Calculations on a (100)-oriented surface of Mn<sub>2</sub>LaSiN (No. 63) (t<sub>film</sub> = 3.8 Å) with r2SCAN meta-GGA (remark: not the ground state; doubtful) yield a work function φ of 3.1 eV. With r2SCAN meta-GGA, we obtain for a (010)-oriented surface of ordered MoSi<sub>1.5</sub>Ge<sub>0.5</sub> (No. 38) (t<sub>film</sub> = 4.6 Å) a work function φ of 4.2 eV. With BEEF-vdW, we obtain for a (101)-oriented surface of Ni<sub>4</sub>Co<sub>2</sub>Zr (No. 139) (t<sub>film</sub> = 3.7 Å) a work function φ of 5.1 eV. Calculations on the (010) surface of InGa2N2As (Imm2) (7.3 Å film) with r2SCAN meta-GGA yield a work function φ of 3.8 eV. Calculations on a (11-20)-oriented surface of Sc<sub>2</sub>AsTe (No. 166) (t<sub>film</sub> = 13.8 Å) with r2SCAN meta-GGA yield a work function φ of 3.5 eV. With HSE06 hybrid DFT, we obtain for the (11-20) surface of Zr4CSb2As (P-3m1) (7.2 Å film) a work function φ of 4.1 eV. Calculations on an isolated sheet of MnAsSe<sub>4</sub> (No. 12) (layer number N = 1) with HSE06 hybrid DFT (remark: doubtful) yield a work function φ of 5.7 eV. With rMS-RPBEl, we obtain for the (101) surface of Hf2PdH2 (I4/mmm) (12.2 Å film) a work function φ of 3.5 eV. Calculations on the (001) surface of TaIr (Pmma) (9.6 Å film) with r²SCAN+SOC yield a work function φ of 4.3 eV. With HSE06 hybrid DFT, we obtain for the (110) surface of TiNiAl2 (P4/mmm) (6.0 Å film) a work function φ of 4.4 eV. With rev-vdW-DF2, we obtain for a (100)-oriented surface of Sn<sub>2</sub>InNi<sub>2</sub> (No. 59) (t<sub>film</sub> = 8.8 Å) a work function φ of 4.6 eV. Calculations on a (101)-oriented surface of Bi<sub>2</sub>CoTi<sub>4</sub> (No. 140) (t<sub>film</sub> = 8.7 Å) with DFT-LDA yield a work function φ of 4.0 eV. Calculations on a (010)-oriented surface of In<sub>2</sub>Ca<sub>2</sub>SrGe (No. 63) (t<sub>film</sub> = 5.8 Å) with r2SCAN meta-GGA yield a work function φ of 2.8 eV. Calculations on the (10-11) surface of Ir3Sn4 (R-3m) (10.7 Å film) with r2SCAN meta-GGA yield a work function φ of 4.4 eV. With HSE06 hybrid DFT, we obtain for a (110)-oriented surface of InCuCoSc (No. 216) (t<sub>film</sub> = 4.4 Å) (remark: doubtful) a work function φ of 3.5 eV. Calculations on the (100) surface of AuAl8 (I4/mmm) (8.5 Å film) with DFT-LDA yield a work function φ of 4.1 eV.